compound & symmetry & system & functional & remark & result \\
\hline
SnZrBa$_{2}$O$_{6}$ & #123 & - & GGA-PBEsol & doubtful & harmonic average of the effective mass of holes over crystal directions 1.336 m₀ \\
BaS$_{2}$O$_{6}$ & #146 & on the lattice of CaS2O6 & optB88-vdW & - & lowest optical-branch frequency at the BZ center (negative for an imaginary mode) -28.33 cm⁻¹ \\
ZrHf$_{2}$SSe$_{5}$ & #8 & +1% biaxial strain in the (001) plane & rVV10 & - & atomic volume 25.8 Å3/atom \\
Co2AgAl & Fmmm & - & GGA-PBEsol & doubtful: it relaxed to a cell whose proportions differ from the given one's by over 8% & magnetization M 0.55 μ_B/atom \\
TaMoS3Te & P3m1 & - & rVV10 & - & spin polarization ratio near the Fermi energy -15.11 %; highest spin moment of any atom 0.279 μB \\
CaPbCl2I2 & P-1 & - & rVV10 & - & lowest optical-branch frequency at the BZ center (negative for an imaginary mode) 25.44 cm⁻¹ \\
Pt3STe3Se2 & R3 & - & r2SCAN+D3(BJ) & - & formation energy -0.42 eV atom⁻¹ \\
RbCsH$_{4}$N$_{2}$ & #6 & - & PET-OMAD-S (machine-learned potential) & - & compression modulus 12 GPa \\